Simulation summary

wurtzite-type CoO(0001) surface with a bridging OH coverage of 5.7 nm⁻² (model of the native oxide of Co), reaction Ru(EtCp)2 → C14H17Ru* + H* (by C-H scission, and then H2O leaves to the gas; Ru(EtCp)2 = bis(ethylcyclopentadienyl)ruthenium) at a full inhibitor layer of aniline (bound by aniline + OH* → C6H6N* + H2O; 3.6 per nm²), less one molecule per cell,, 1.40 nm² cell by r2SCAN+rVV10 (remark: an unconfirmed saddle; the reference layer relaxed to a lower form) => q_Bader of the reacting Co atom at the transition state 1.20 e, q_Bader of the reacting O atom at the transition state -1.22 e, q_Bader of the reacting C atom at the transition state -0.47 e, q_Bader of the reacting H atom at the transition state 0.49 e
*MoF5 → *MoF4 + *F on Mo(110) predosed with boron to 23.2 atoms nm⁻², 1.12 nm² cell by RPBE//rev-vdW-DF2 (remark: an adsorbed state may be short-lived; a ligand has nearly left the adsorbed molecule; the saddle has no imaginary mode on a rigid slab) => activation energy of the reverse reaction from the separately adsorbed products 1.42 eV
GaAl7N8 (Cm), Hf on Al's site, an ordered alloy, on the 4b site with 4 N neighbours at a mean 1.89 Å, in the growth that favours it most, with chemical potentials relative to the elements of -2.63 eV for Hf and -1.96 eV for Al by r2SCAN with HSE06 band edges (remark: not checked against measurements) => formation energy (charge +1, Fermi level at VBM) -1.48 eV, formation energy (charge -1, Fermi level at VBM) 8.86 eV, formation energy (charge -2, Fermi level at VBM) 13.91 eV, defect formation energy at mid-gap 1.13 eV
wurtzite AlN (P6_3mc), Zn(i) by DFT-HSE06 (remark: a lower state may be missing; this method missed its lab check) => highest stable charge state 2 e
outward diffusion of N at the Al-terminated θ-CuAl2(001) surface, the most weakly bound atom of an adsorbed layer of 5.5 N atoms/nm² (4 per cell), with the others left on the surface, from its most stable site up to 2.15 Å deep to that on the surface by r2SCAN+rVV10 on rescaled rev-vdW-DF2 geometries (remark: not checked against measurements; a whole plane shifted sideways, so it may depend on the slab's size; the saddle leads to a state with a displaced host atom) => overall barrier height excluding zero-point energy 1.00 eV
clean m-HfO2(-111), surface Hf atom (bonded to 6 O and 2 H, and to B of the adsorbate; 1.3 Å below the adsorbate-free surface's top heavy atom) beside reacted B2H6 (rearranged), coverage 0.76 per nm² by HSE06 ΔSCF on r2SCAN+rVV10 geometries (remark: its lab check passed, but had no case like this; its calibration, in a metal, may not carry over; other products may be lower; less sure for a transition metal in a compound) => BE(Hf 4f7/2) relative to E_vac of the surface prior to adsorption (single-line experimental calibration) 21.65 eV
CH2CO/Rh(111) by rev-vdW-DF2 => shortest C-Rh distance (adsorbate C, surface Rh) 2.04 Å, shortest O-Rh distance (adsorbate O, surface Rh) 2.08 Å, intra-adsorbate C–H bond length 1.10 Å, d(C–C) in the adsorbate 1.44 Å, intra-adsorbate C–O bond length 1.29 Å
gaseous MgEt2, name: diethylmagnesium by ωB97M-V without VV10//ωB97X-D3(BJ) => total dipole moment 0.44 D
C vacancy near the interface of SiO2 on 4H-SiC(11-20), 6.8 Å into the 4H-SiC from interface 2, at a site bonded to 4 Si, Fermi level at the VBM of 4H-SiC, against graphite by HISS (remark: one site in one model; not checked against measurements) => E_form(q = +2) 1.39 eV, E_form(q = +1) 3.30 eV, E_form(q = 0) 5.29 eV, E_form(q = -1) 8.50 eV, E_form(q = -2) 11.59 eV
cubic diamond (C), H(i)-Va(C), charge 0, spin 3/2, about C3v symmetry, nucleus: C with 4 C at 1.54 Å, 2.52 Å from the atom with the most spin, mean of 3 alike, the lower in isotropic coupling's size of 2 such by DD-PBE0 on HSE06 geometries (remark: a state with opposed spins is lower; not HSE06's ground state) => ¹³C Fermi contact term a 3.80 MHz, ¹³C anisotropic hyperfine parameter b (A∥ = a + 2b) -0.40 MHz, Voronoi spin population of the atom 0.014 electrons
wurtzite GaN alloyed with Sb at 33.3% of the cation sites, stress-free, one quasi-random Ga32Sb16N48 cell, single domain by r2SCAN+rVV10 (remark: not checked against measurements; functionals disagree widely) => e33 -1.56 C/m2
α-quartz SiO2(0001) with a geminal silanol density of 9.7 nm⁻², etch step (*O)2SiF(OH) + HF(g) → (*O)2SiF2 + H2O(g) (HF replacing OH), 1.44 nm² cell by HSE06-D3(BJ)//r2SCAN+rVV10 with a ωB97M-V cluster correction (remark: r2SCAN+rVV10 missed its lab check on barriers) => activation barrier relative to the adsorbed reactants 1.07 eV, transition-state energy relative to the separated reactants 0.57 eV, reverse activation energy relative to the adsorbed products 0.72 eV
arsenic-doped 2H-WSe2 (P63/mmc) at a doping level of 6.7×10²⁰ atoms/cm³ (2.08% Se-site substitution), bulk layered crystal, periodic array of neutral dopants, at the undoped r2SCAN+rVV10 lattice, no spin-orbit coupling by HSE06 on r2SCAN+rVV10 geometries (remark: this method missed its lab check) => m*_opt along c (rigid-band model of the undoped host at the same hole density) 1.18 m_e, hole optical effective mass perpendicular to c from the rigid bands of the pristine host at equal carrier density 0.664 m_e
Al–CH3CH(CH2)CH3 bond cleavage in Al(CH3CH(CH2)CH3)2F* giving Al(CH3CH(CH2)CH3)F* + CH3CH(CH2)CH3* on the Al termination of Al3Ti(110) by rev-vdW-DF2 => aluminum-carbon distance in the activated complex (bond being broken) 2.31 Å, transition-state imaginary-mode wavenumber with immobile slab atoms, sign dropped 17 cm-1, net QTAIM charge on the adsorbate in the transition state -1.04 e, zero-point energy contribution to the forward activation barrier 0.00 eV
fluorine-doped silicate glass (SiOF) with 7 at% F (Si36F8O68 supercell), one H2 molecule, at one cell's lowest site, centred 3.13 Å from the nearest atom of the undisturbed glass, closest contact H to O 2.92 Å by r2SCAN+rVV10 (remark: not checked against measurements; the glass is a bond-switching model) => ΔE_sol (free gas → dissolved state, negative if exothermic) -0.13 eV, ZPE correction to E_sol 0.05 eV
Mo(NH2)Cl4_ads + H_ads → Mo(NH2)Cl3_ads + HCl_ads on Mo2N(001) (β phase, Mo/N-terminated) by optB88-vdW//rev-vdW-DF2 (remark: the same calculation in rev-vdW-DF2 missed its lab check; only an estimate, as no saddle converged) => barrier height from the separately adsorbed reactants 1.69 eV
Ru cluster with 6 atoms on Pt(111), lowest form found, unreacted with the surface by r2SCAN+rVV10 (remark: this method missed its lab check; the program warned about an electronic state) => energy per metal atom referenced to the bulk phase of the metal 1.28 eV, average energy per atom needed to remove all atoms of the cluster from the surface to vacuum as free atoms 5.39 eV, splitting energy into 4-atom + 2-atom adsorbed clusters 1.57 eV, splitting energy into 3-atom + 3-atom adsorbed clusters 1.38 eV
non-crystalline HfF4, reaction Hf* + 4 F* + CH4(g) → Hf vacancy + HfF3(CH3)(g) + HF(g) at a top Hf atom (originally bonded to 6 F), 1.39 nm² cell by rev-vdW-DF2//r2SCAN+rVV10 (remark: r2SCAN+rVV10 missed its lab check on which materials etch; one site of one small amorphous model) => ΔE_rxn per atom removed (overall reaction) 4.43 eV
bulk solid HfBr4, molecular crystal, space group Pa-3, 8 formula units per primitive cell, hypothetical packing copied from the Ti analogue by rev-vdW-DF2 (remark: this method missed its lab check on differences between like compounds; the real compound may be bridged, and far less volatile; this functional's sublimation energies depend on the pseudopotentials) => electronic sublimation energy (no vibrational corrections) 62.8 kJ mol⁻¹, molar sublimation enthalpy Δ_subH_m(298 K) 57.8 kJ mol⁻¹, static sublimation energy without molecular relaxation 62.8 kJ mol⁻¹, intramolecular energy change on going from the crystal conformation to the relaxed gas-phase conformation 0.0 kJ mol⁻¹
gas-phase dissociation MoO2Cl(OtBu)⁻ → MoO2(OtBu) + Cl⁻ by ωB97M-V//ωB97X-D3(BJ) (remark: not checked against measurements) => energy change on dissociation at 0 K 2.67 eV
zinc-blende InAs, F(As), neutral, F relaxed off the site, like an interstitial beside a vacancy, 1e20 defects/cm³ by r2SCAN + T-matrix and Boltzmann transport (remark: this method missed its lab check; the host's gap nearly or wholly closes in this functional; rough, as a distortion around the defect is nearly unstable) => lattice thermal conductivity κL at 300 K in the mass-only approximation for defect scattering 21.8 W/m·K, κ_lat at 300 K with the defect modeled as a pure force-constant perturbation 8.31 W/m·K
gas-phase reaction Al(CH2CHCH2)(C2H5)2 → Al(C2H5)2 + CH2CHCH2 by a collision-limit estimate on CCSD(T)//PBE0-D3(BJ) with Lindemann falloff (remark: not checked against measurements; the program warned about an electronic state) => upper-limit log10 k (k in s⁻¹) at 300 °C with 100 Pa of N2 as bath gas -6.9
Ge–H bond scission by HF2⁻(aq) in the GeH(GeH3)2-H cluster model of germanium, 3 further explicit waters, etchant at 1 mol/L, direct path with no adduct by LC-ωPBE-D3(BJ)/SMD//B3LYP-D4 (remark: this method missed its lab check; ωB97M-V's barriers for Ge and SiGe are far above those from measured etch rates) => Δ‡G at 25 °C (greatest increase from the reactants or any preceding local minimum) 140.8 kJ mol⁻¹, log10 of the Eyring rate constant per bond (s⁻¹) at 25 °C and 1 M etchant -11.9
4H-SiC (P63mc), Ir on Si's site, 4H polytype, hexagonal (h) Si site, charge +1, no free-carrier scattering, 1e20 defects/cm³, averaged over directions by PBEsol (partly with r2SCAN force constants) + T-matrix and Boltzmann transport (remark: the same calculation in r2SCAN missed its lab check on dopants that give free carriers; the defect's scattering is probably a little low; from a small supercell, whose images affect the defect strongly; the force constants are rough) => κL at 200 K 173 W/m·K, κL at 400 K 107 W/m·K, κL at 600 K 78.7 W/m·K